First-principles data

At the r2SCAN meta-GGA level, V₃Pd₂ in I4/mmm, tetragonal shows an electric field gradient Vzz at Pd of -5.21 ×10²¹ V/m², a quadrupole asymmetry parameter for palladium of 0.08, a magnitude of e²qQ/h at the Pd site of 83.1 MHz and a highest ν_NQR(Pd) of 24.9 MHz.
According to r2SCAN+U, RbKCoO₃ in P2₁/m, monoclinic has an electric field gradient Vzz at Rb of -3.00 ×10²¹ V/m², a quadrupole asymmetry parameter for rubidium of 0.44, a magnitude of e²qQ/h at the Rb site of 9.67 MHz, a highest ν_NQR(Rb) of 4.99 MHz, an electric field gradient Vzz at K of -2.56 ×10²¹ V/m² and a quadrupole asymmetry parameter for potassium of 0.14.